First-principles data

| Compound | Symmetry | System | Method | Result |
|---|---|---|---|---|
| tetragonal PbHgTe2 | No. 123 | - | PBEsol | density of states within about 0.2 eV of the Fermi level 0.567 states/eV per atom |
| orthorhombic ScBi2Sb | No. 36 | - | HSE06 | density of states within about 0.2 eV of the Fermi level 0.450 states/eV per atom; shear modulus (Hill average) 26.81 GPa; Young's modulus (Hill average) 69.10 GPa; Poisson's ratio (Hill average) 0.288; longitudinal speed of sound in a polycrystal 3.190 km/s; transverse speed of sound in a polycrystal 1.739 km/s |
| tetragonal Pt6InSb | No. 123 | - | PBEsol | density of states within about 0.2 eV of the Fermi level 0.366 states/eV per atom |
| tetragonal NbAg3 | No. 129 | -0.5% uniaxial strain parallel to [001] | PBEsol | density of states within about 0.2 eV of the Fermi level 0.441 states/eV per atom; energy relative to the unstrained cell 0.163 meV/atom; uniaxial stress, positive in tension -0.565 GPa |